Ge-doped β-Ga2O3 (C2/m, 1.67% of Ga sites substituted, 6.3×10²⁰ cm⁻³), periodic neutral impurity centers of C_1h symmetry, 4 O in the first coordination shell, pristine r2SCAN lattice vectors, non-SOC calculation
functional: TASK on r²SCAN geometries
remark: the same calculation in HSE06 missed its lab check; another form is close in energy, and other methods may prefer it
Fermi energy E_F above the valence-band maximum (VBM): 4.750 eV
absorption-edge blueshift: 0.699 eV
electron optical effective mass: 0.408 m_0
unscreened free-carrier plasma energy: 1.46 eV